First-principles data

t-hafnium oxide was studied in DFT (PBEsol) (remark: doubtful: it includes the strain energy of another functional's geometry), where its total energy with respect to the Pca21 structure equals 26.67 meV per atom.